DFT results

r2SCAN on HSE06 geometries gives interstitial Ta in diamond cubic Si (Fd-3m) (charge 0, spin 1/2, about C3v symmetry, nucleus: Si with 4 Si at 2.35 to 2.36 Å, 6.09 Å from the atom with the most spin, mean of 6 alike) (remark: sensitive to the k-mesh) a spin density integrated over the atom's Voronoi cell of 0.006 electrons.